When RuRh3 (space group P4/mmm) is calculated with r2SCAN, the absorption cross section per particle volume (C$_{abs}$/V) for a small sphere immersed in water, 400 to 700 nm is 6.0 μm²/μm³ and the absorption cross section per particle volume (C$_{abs}$/V) for a small sphere immersed in water, 700 to 1350 nm is 1.4 μm²/μm³.